Computed values

HSE06 gives the (001) surface plane of Pd-Hg compound PdHg [P2$_1$3, #198] (7.8 Å thick layer) a DOS near E$_F$ (about ±0.2 eV) of 0.276 states/eV per atom.
LDA predicts that Ir on the Se site (site 2 of 2) in beta-SeO$_2$ (1 of 8 replaced) has a net spin magnetisation per cell of 1 μ_B and a maximum site-projected spin moment of 0.495 μ_B.
r2SCAN predicts that a neutral Ga vacancy (12-fold site) in LaCu4Ga6 [P-6m2] (33-atom cell) has a mean radial displacement of the defect's first coordination shell (positive outward) of -0.026 Å and a largest atomic shift in the host crystal of 0.163 Å.
PET-OMAD-S+D3(BJ) (machine-learned potential) predicts that Ag$_3$AuAl$_4$S$_2$Te$_6$ [P1, #1] has a K$_0$ of 48 GPa.